Calculated properties

Task: estimate the DFT (LDA) result for Cd2ScGe in P4/mmm.
Answer: bulk modulus 86 GPa

Q: What does DFT-PBEsol give for ScInOSe2 in No. 129?
A: The bulk modulus is 52 GPa.

Q: What does DFT-HSE06 give for SrCaCu2Si2 in No. 99?
A: The bulk modulus is 54 GPa.

Task: estimate the DFT-r2SCAN result for MnFe in No. 187.
Answer: bulk modulus 317 GPa

Q: What does HISS give for TaNi in P4/nmm?
A: The bulk modulus is 243 GPa.

Task: estimate the DFT-PBEsol result for Ag2CoAl3 in No. 123.
Answer: bulk modulus 129 GPa

Q: What does rVV10 give for TiNbSe4 in No. 164?
A: The bulk modulus is 41 GPa.

Task: estimate the DFT-PBEsol result for Be2PbS3 in No. 164.
Answer: bulk modulus 90 GPa

Q: What does PET-OMat-S (machine-learned potential) give for TiMoN2 in No. 149?
A: The bulk modulus is 299 GPa.

Task: estimate the MACE-MPA-0 (machine-learned potential) result for SbAuNiSn in P3m1.
Answer: bulk modulus 88 GPa

Task: estimate the DFT-PBEsol result for Hf3TaCN3 in No. 25.
Answer: bulk modulus 290 GPa

Task: estimate the PET-MAD-S 1.6 (machine-learned potential) result for Rb4ZnAs2 in No. 166.
Answer: bulk modulus 15 GPa

Q: What does DFT-PBEsol give for MnVCo6Al4 in No. 139?
A: The bulk modulus is 202 GPa.

When InP (zincblende, F-43m) is measured, the bulk modulus is 71.1 GPa (ultrasonic).
Q: What does PET-OMAD-S (machine-learned potential) give for InP (indium monophosphide) in No. 136?
A: The bulk modulus is 60 GPa.

Q: What does PET-OMat-S (machine-learned potential) give for HfNbCSb in P63mc?
A: The bulk modulus is 154 GPa.

Q: What does DFT-PBEsol give for Cs6OTe2 in P-3m1?
A: The bulk modulus is 14 GPa.

Q: What does PET-OMAD-S (machine-learned potential) give for HfRuIrIn in No. 216?
A: The bulk modulus is 204 GPa.

Task: estimate the DFT-PBEsol result for Sr2InBiO6 in C2/m.
Answer: bulk modulus 128 GPa

Q: What does DFT-PBEsol give for Li4Be4AsP3 in Imm2?
A: The bulk modulus is 56 GPa.

Q: What does DFT-HSE06 give for Ba2NiSeO6 in No. 225 (remark: not the ground state)?
A: The bulk modulus is 136 GPa.

Q: What does DFT-PBEsol give for FrLuSe2 in No. 194?
A: The bulk modulus is 40 GPa.

Q: What does DFT-PBEsol give for TiWP2 in P-3m1?
A: The bulk modulus is 198 GPa.

Q: What does DFT-PBEsol give for TaWRu4Rh2 in No. 123?
A: The bulk modulus is 315 GPa.

Q: What does rVV10 give for V4Se4BrCl3 in No. 8?
A: The bulk modulus is 33 GPa.